{"compound": "amorphous InGaZnO4 of low density (5.53 g/cm³)", "system": "metal atom (of those within 4 Å) whose 1s level changes most at interstitial H (charge +1)", "method": "HSE06 ΔSCF on r²SCAN geometries", "remark": "not checked against measurements; a learned potential made the glass; some sites include a lasting rearrangement of the glass", "scatter (1σ) of the core-level Ga 2p binding-energy shift (over 10 sites where that is Ga) [eV]": 0.30, "scatter (1σ) of the core-level In 3d binding-energy shift (over 11 sites where that is In) [eV]": 0.35}